Computed values

According to r²SCAN, Al2GaN4Sc in Pmm2, orthorhombic has an enthalpy of formation of -1.4 eV atom⁻¹.
According to r²SCAN+D3(BJ)+SOC, Be2HgSSe2 in P3m1, trigonal has a hole effective mass (harmonic mean over directions) of 0.354 m_0.
At the HSE level, In4P2BiSb in P3m1 shows a cell volume per atom of 31 Å³/atom.
At the DFT-LDA level, GeSi3Sn2 in I-4m2, tetragonal shows an enthalpy of formation of 0.1 eV atom⁻¹.
At the GGA-PBEsol level, Ba2O5W in Pnma, orthorhombic (uniaxial [100] strain of +1.2%) shows a cell volume per atom of 15 Å³/atom.
At the GGA-PBEsol level, HgMg2P2 in P3m1, trigonal shows a cell volume per atom of 20 Å³/atom.
According to Stillinger-Weber (force field), ordered Hg0.5Zn0.5S in Cm, monoclinic has a cell volume per atom of 22 Å³/atom.
According to r²SCAN, AsBiLu2O8 in C2, monoclinic has an electron effective mass of 0.54 m_0.